Cu in Fm-3m, Rh-F pair (Rh on Cu's site and F on Cu's site), 108-site supercell, 4.33 Å apart, on lattice sites 4.37 Å apart, sharing 1 host neighbour by PBEsol on rescaled r2SCAN geometries (remark: the same calculation in r2SCAN missed its lab check on indium's pairs in Cu and Ag) -> binding energy (positive for attraction) 0.013 eV